Simulation summary

## glassy Si-Na-O (cation ratio Si:Na = 66:34)
r2SCAN+rVV10 results
remark: a learned potential made the glass
ρ: 2.35 g/cm^3

## glassy IGZO (Zn:Ga:In = 41:32:27)
r2SCAN+rVV10 results
remark: a learned potential made the glass
ρ: 5.82 g/cm^3

## glassy Ti-Zr-La-O (cation ratio Ti:Zr:La = 69:25:6)
r2SCAN+rVV10 results
remark: a learned potential made the glass
ρ: 4.498 g/cm^3
Young's modulus E: 115.858 GPa
average coordination number of the cations: 5.950
mean bond length ⟨d⟩: 2.036 Å
formation energy E_f: -3.430 eV per atom

## amorphous Si84Al16 oxynitride with 59% N
r2SCAN+rVV10 results
remark: a learned potential made the glass
ρ: 2.92 g/cm^3